With HSE06, we obtain for a (0 1 0)-oriented surface of Ba2SrSn2Sb4 [C2/m] (10.7 Å film) a calculated band gap of 0.32 eV. With PET-OMat-S (machine-learned potential), we obtain for AgIn4AlTe8 [P-42m] a formation energy per atom of -0.34 eV atom⁻¹. Calculations on CaPd4In2 [P42/mnm] with r²SCAN yield an electronic density of states near the Fermi level (within about 0.4 eV) of 0.441 states/eV per atom. With HSEsol, we obtain for germanium on the tin site (GeSn) in SrAuZn2Sn [I4mm] (11.1% Ge) an electronic density of states near the Fermi level (within about 0.4 eV) of 0.290 states/eV per atom. With PET-OMat-S (machine-learned potential), we obtain for FePt2Au [R-3m] a Hill-averaged shear modulus G_H of 48.72 GPa, an isotropic Young's modulus in the Voigt–Reuss–Hill (VRH) scheme of 133.8 GPa, an elastic constant C11 of 278.6 GPa, an elastic constant C12 of 144.3 GPa, an elastic constant C13 of 123.8 GPa and an elastic constant C33 of 251.5 GPa. Calculations on YScInN3 [P4/nmm] with HSE06 yield a calculated band gap of 1.65 eV. With PBEsol+DMFT, we obtain for HfCo2B2 [I4/mmm] a largest long-lived d-shell local moment in the paramagnetic state of 0.053 μB, a maximum instantaneous local moment of a d shell of 1.423 μB and a quasiparticle mass renormalization of 1.181. With HSE06, we obtain for CuAg3Cd2Ge2Se4Te4 [P1] a calculated band gap of 0.75 eV. Calculations on a (0 1 0)-oriented surface of Na4TlI5 [Immm] (9.9 Å film) with HSE06 yield an average nearest-neighbour interatomic distance of 3.233 Å, a slab thickness d between the centres of the outermost atoms of 7.019 Å and a minimum distance between any two atoms of 3.136 Å. With r²SCAN, we obtain for scandium on the nickel site (ScNi) in NiSi2 [Fm-3m] (1 in 8) an electronic density of states near the Fermi level (within about 0.4 eV) of 0.303 states/eV per atom. Calculations on BaZrPd2Sb2 [P-3m1] with PBEsol yield a formation energy per atom of -0.91 eV atom⁻¹. With HSE06, we obtain for Li substituting for Ge in alpha-quartz GeO2 [P3121] (1 in 9) an a of 5.138 Å, a c-axis lattice parameter of 5.602 Å, an average of the 4 shortest interatomic distances from the doping site of 1.884 Å and a ΔV_atom/V_atom of 4.094 %.